First-principles data

[DFT (r2SCAN)] La₂Ni₄CuSn₃ (P4̄m2, #115), 119Sn Mössbauer spectrum: ⟨δ⟩ relative to CaSnO₃ or SnO₂ = 1.71 mm/s
[r2SCAN+U+rVV10] V₂AtBr₅ (C2, #5): modulus of the V atomic spin moment with SO coupling = 1.84 Bohr magnetons
[DFT (r2SCAN)] CaMgSc4O8 (R3m): shear modulus μ = 68.9 GPa, Young's modulus = 179 GPa, Poisson's ratio ν = 0.30, mass density = 3.51 g/cc, inverse volume compressibility = 148 GPa, universal anisotropy index A^U = 0.25
[DFT (r2SCAN)] Mg3Pd4Al2 (P-3m1): mean atoms-in-molecules (AIM) charge on Mg = 1.57 e, mean atoms-in-molecules (AIM) charge on Pd = -1.83 e, mean atoms-in-molecules (AIM) charge on Al = 1.31 e
[DFT (r2SCAN)] LaCuIn₆ (P4/mmm, #123): volume-specific absorption cross-section σ_abs/V of a small sphere in H₂O (400–700 nm) = 10 μm²/μm³, volume-specific absorption cross-section σ_abs/V of a small sphere in H₂O (700–1350 nm) = 4.0 μm²/μm³
[DFT (r2SCAN)] Sc₃CoGa₃Sn₂ (P6̄2m, #189): n(Ga 4p) per atom summed over filled states = 2.4, mean energy of the filled gallium 4p states measured from the Fermi level = -3.90 eV, n(Sn 5s) per atom summed over filled states = 1.3, mean energy of the filled tin 5s states measured from the Fermi level = -8.21 eV, n(Sn 5p) per atom summed over filled states = 3.1, mean energy of the filled tin 5p states measured from the Fermi level = -3.14 eV
[DFT (r2SCAN)] Ba₃Sr₄In (P4/mmm, #123): volume scaling exponent of the magnetic moment = -0.19, inverse volume compressibility = 12.6 GPa
[DFT (r2SCAN)] Ba2Pt3AgZn4 (P-4m2): mean atoms-in-molecules (AIM) charge on Ba = 1.31 e, mean atoms-in-molecules (AIM) charge on Pt = -1.18 e, mean atoms-in-molecules (AIM) charge on Ag = -0.28 e, mean atoms-in-molecules (AIM) charge on Zn = 0.30 e